compound; symmetry; case; theory; in-plane ρλ product [10⁻¹⁶ Ω m²]; c-axis resistivity scaling figure of merit (ρ0λ) [10⁻¹⁶ Ω m²]
intermetallic CoRu; P4/nmm; same cell size and shape as CoFe; PBEsol; 3.512; 4.851
NiAs-type PtBi; -; -; PBE; 9.161; 12.18